First-principles data

[r2SCAN] half-Heusler YPtSb: energy to give off solid Sb = 1.37 eV per Sb atom, mass that the first step gives off as Sb = 30.0 %
[r2SCAN+rVV10] RaBa₂Sb₂ (space group P3̄m1, No. 164) (remark: the crystal is unstable): energy to give off solid Sb = 2.12 eV per Sb atom